| formula | system | theory | remark | harmonic vibrational frequency [cm-1] |
|---|---|---|---|---|
| α-cristobalite SiO₂(101) with a single-silanol density of 4.9 nm⁻² | band of the Si-O stretch of OH bonded to Si (mixed with the bend of OH bonded to Si; motion of the slab's own bonds; the higher in wavenumber of 2 such; one mode per cell) at the reacting site after the step O-SiMe3* + MoO2Cl2 → O-MoO2Cl* + SiMe3Cl (earlier: SiMe3(NMe2) binds at O-H and loses NMe2 as HNMe2), 1.6 nm² cell | r²SCAN+rVV10 | such values missed their lab check in r2SCAN+rVV10; the product may have lower forms | 987 |